DFT results

When rhombohedral Pb₃Mg₂S₃Se₂ (space group R3m) is calculated with PET-MAD-S 1.6 (machine-learned potential), the formation energy is -1.01 eV atom⁻¹.
We ran r²SCAN on monoclinic Mg₂CdSc₆In₃ (space group C2/m) ((100)-plane biaxial strain: -1.2%) and found that its min. optical phonon freq. at Γ (imag. as negative) is 63.27 cm⁻¹.